Simulation summary

At the optB88-vdW//r2SCAN+rVV10 level, HfCl4 adsorbed on a full inhibitor layer of butylamine (bound by BuNH2 → C4H11N*; 1.7 per nm²) on a-Si₃N₄ with an areal density of 4.3 per nm² for NH₂ and 4.3 per nm² for NH (1.16 nm² cell) (remark: not checked against measurements; one patch of a glass that a learned potential made; the slab has a lower form) shows a molecular adsorption energy (negative if bound) of -2.36 eV.

According to r2SCAN+rVV10//rev-vdW-DF2, MoF₆(ads) → MoF₅(ads) + F(ads) on tetragonal MoSi₂(112) (Si termination, Si precoverage 16.9 nm⁻²) (1.24 nm² cell) (remark: this method puts whole depositions too far uphill; the layer rearranges into a lower form than its reference; the surface itself rearranges; an adsorbed state may be short-lived; a ligand has nearly left the adsorbed molecule; the layer has a lower arrangement that the search missed) has a reaction energy (each species adsorbed separately) of -0.47 eV.

At the r2SCAN on r2SCAN+rVV10 geometries level, intact adsorbed MgCp2 on adsorbate-free Mo (110) facet (coverage 0.89 per nm²) (remark: partly dissociated, with a bond stretched by over 18%) shows a work function with the adsorbate of 3.50 eV.

At the r²SCAN level, vacancy-compensated Pb-doped Hf₀.₅Zr₀.₅O₂ (monoclinic, P21/c) with 3.12% Pb on cation sites and 1.56% vacancies on O sites (stress-free, one quasi-random Zr16Hf15PbO63 cell) (remark: not checked against measurements) shows a mean optical permittivity of 4.78.

At the r2SCAN on HSE06 geometries level, the (N_O + V_O) complex in B4 zinc(II) oxide (charge +2, spin 1/2, about Cs symmetry, nucleus: O with 4 Zn at 1.89 to 2.00 Å, 3.2 Å from the atom with the most spin, mean of 2 alike) shows a quadrupole coupling eQVzz/h of ¹⁷O of -1.11 MHz and a net spin on the atom (in its Voronoi cell) of 0.009 electrons.

According to r2SCAN+rVV10, C₂H₄/a-SiO₂ (dried surface, strained exposed Si, 1.4 free OH nm⁻²) (coverage 0.69 per nm², intact) (remark: this method missed its lab check; one small patch, and a learned potential made the glass; the surface is metastable, as it has a lower form; at best metastable, as a reacted form is lower in r2SCAN+rVV10) has an adsorption energy (negative if bound) of -0.42 eV.

According to PBE0-D3(BJ), the gas-phase reaction Nb2(CH3O)10 → 2 Nb(CH3O)5 (remark: not checked against measurements) has a dissociation enthalpy at 298 K of 128.7 kJ/mol and a reaction entropy at 298 K and 1 bar of 245 J/(mol K).

According to LDA, a 5-layer stack of BN in Ab Bc Ca Ac Ca stacking (sites lettered from the bottom, anions in capitals) (remark: not checked against measurements) has a spacing between the facing atomic planes of layers 1 and 2 (from the bottom) of 3.228 Å, a spacing between the facing atomic planes of layers 2 and 3 (from the bottom) of 3.234 Å, a spacing between the facing atomic planes of layers 3 and 4 (from the bottom) of 3.253 Å and a spacing between the facing atomic planes of layers 4 and 5 (from the bottom) of 3.247 Å.